DFT results

DFT-PBE predicts that TiNiSi$_2$ (Pmn2$_1$) has a volume of 13.1 A^3/atom.
DFT-r2SCAN predicts that AlGa$_3$O$_6$ (Cm) has a volume of 10.3 A^3/atom.